Computed values

tetragonal CuAl₂ (I4/mcm), 0.2 at% Cu above stoichiometry; r2SCAN + dilute-defect thermodynamics (remark: this method missed its lab check on diffusion in compounds; a lower path may exist); E_a = E_f + E_m for diffusion in the ab plane mediated by Cu antisite-vacancy pairs at 300 °C, effective value: 1.59 eV; Q_2V,eff (⟂ c, 300 °C), E_f,2V + E_m,2V: 3.00 eV